Calculated properties

transition-state theory on ωB97M-V//r2SCAN+rVV10 run on amorphous SiO2 surface with an OH density of 4.1 nm⁻², reaction O-Si(SiCl3)Cl2* + H2O → O-Si(SiCl3)Cl(OH)* + HCl (co-reactant's ligand exchange; following O-H* + Si2Cl6 → O-Si(SiCl3)Cl2* + HCl; the grafted Si is bonded to one O of the surface; SiCl3 = trichlorosilyl), 1.45 nm² cell (remark: r2SCAN+rVV10 missed its lab check on barriers; a higher saddle may lie on the way; one patch of a glass that a learned potential made) finished: log10 of the rate constant in s⁻¹ from the adsorbed state at 300 °C = 6.0, log10 of the rate constant in s⁻¹ from the adsorbed state at 400 °C = 6.7
transition-state theory on r2SCAN+rVV10 run on otherwise bare Si(001)-(2×1), reaction AlCl2* → AlCl* + Cl* (decomposition of an adsorbed fragment; the group's Cl moves to a surface Si atom that is two bonds from its site, and its Al atom bonds to a surface Si atom that is three or more bonds from its site) at the two atoms of one dimer (Si-AlCl2 and Si-Cl), 2.36 nm² cell (remark: this method missed its lab check on barriers; the saddle may be that of another motion; the surface rearranged as it relaxed) finished: log10 k (s⁻¹) for barrier crossing starting from an intermediate, 400 °C = 10.3, log10 k (s⁻¹) for barrier crossing starting from an intermediate, 600 °C = 10.9, log10 k (s⁻¹) for barrier crossing starting from an intermediate, 800 °C = 11.3, log10 k (s⁻¹) for barrier crossing starting from an intermediate, 1000 °C = 11.6